Simulation summary

formula & system & theory & remark & equilibrium charge state for any Fermi level position in the Ge gap [e] \\
\hline
Ge dangling bond (backed by three O) with Sb in place of the Ge near the interface of GeO2 on Ge(001) & 3.6 Å into the amorphous GeO2 from interface 2 & HISS & one site in one model; shallow levels aren't counted & 0.00 \\